First-principles data

Substitutional V solute on the C site at a coherent (111) twin boundary in cubic C in Fd3̄m, cubic (charge +1) was studied in r2SCAN (remark: the charge may not stay on the guest), where its magnetic moment of the vanadium atom on the lattice site closest to the fault equals 0.11 μB.